{"formula": "CsPbI2Br perovskite", "sg": "P4/mmm", "xc": "PBEsol+D3(BJ)", "remark": "doubtful: it includes the strain energy of another functional's geometry", "structural energy difference relative to the Pmmm form [meV atom⁻¹]": 12.89}